First-principles data

With PBE, we obtain for epsilon-Ti₂N (P4₂/mnm) (+1.5% uniaxial strain along [100]) a lowest zone-centre optic mode frequency (negative when imaginary) of 80.26 1/cm.